Calculated properties

Q: What does PBEsol give for tetragonal AgIn₂Sr in P4/mmm?
A: The unit cell dimension a is 3.530 Å, the c-axis lattice parameter is 7.916 Å, the crystallographic density Dx is 7.157 g cm⁻³ and the average nearest-neighbor distance is 3.081 Å.

Task: estimate the PBE result for a nanosheet of ordered Sn₀.₅Ge₀.₅Se.
Answer: unit cell dimension a 4.106 Å, b-axis length 4.434 Å, average nearest-neighbor distance 2.625 Å, thickness d from the bottommost to the topmost atom 2.691 Å, smallest first-neighbour distance of germanium 2.548 Å and longest Ge–X distance (X = first-shell neighbor) 2.686 Å

Task: estimate the PBE result for rhombohedral Ti₄Hf₃N₇ in R3̄m (at 16 GPa).
Answer: unit cell dimension a 3.047 Å, c-axis lattice parameter 52.07 Å, crystallographic density Dx 9.817 g cm⁻³, average nearest-neighbor distance 2.145 Å, smallest first-neighbour distance of hafnium 2.191 Å and longest Hf–X distance (X = first-shell neighbor) 2.208 Å

Q: What does PBEsol give for trigonal InBN₂ in P3m1?
A: The unit cell dimension a is 3.039 Å, the c-axis lattice parameter is 5.188 Å, the crystallographic density Dx is 6.150 g cm⁻³ and the average nearest-neighbor distance is 1.702 Å.

Task: estimate the PBE result for rhombohedral ordered In₀.₄Ga₀.₆P₀.₂Sb₀.₈ in R3m.
Answer: unit cell dimension a 4.422 Å, c-axis lattice parameter 54.35 Å, crystallographic density Dx 5.178 g cm⁻³, average nearest-neighbor distance 2.645 Å, smallest first-neighbour distance of phosphorus 2.390 Å and longest P–X distance (X = first-shell neighbor) 2.630 Å

Task: estimate the r2SCAN+D3(BJ) result for α-SnO in P4/nmm (+1.2% biaxial strain in the (001) plane).
Answer: unit cell dimension a 3.846 Å, c-axis lattice parameter 4.731 Å, crystallographic density Dx 6.394 g cm⁻³, average nearest-neighbor distance 2.233 Å, smallest first-neighbour distance of tin 2.233 Å and longest Sn–X distance (X = first-shell neighbor) 2.233 Å
In the lab, unstrained SnO (litharge type (B10), P4/nmm) shows a = 3.796 Å. In the lab, unstrained SnO (tetragonal, P4/nmm) shows a density of 6.446 g/cm³ (273 K).

Task: estimate the PBE result for rhombohedral BaCs₄Br₆ in R3̄c (+3.6% [112̄0] uniaxial strain).
Answer: unit cell dimension a 14.29 Å, c-axis lattice parameter 17.63 Å, crystallographic density Dx 3.585 g cm⁻³, average nearest-neighbor distance 3.395 Å, smallest first-neighbour distance of cesium 3.632 Å and longest Cs–X distance (X = first-shell neighbor) 4.229 Å

Task: estimate the PBEsol result for monoclinic ordered Hf₀.₂₅Ti₀.₇₅O₂ in P2/m (-1.5% biaxial strain parallel to (001)).
Answer: unit cell dimension a 4.570 Å, b-axis length 2.974 Å, c-axis lattice parameter 9.460 Å, crystallographic density Dx 5.814 g cm⁻³, average nearest-neighbor distance 1.960 Å and smallest first-neighbour distance of hafnium 2.029 Å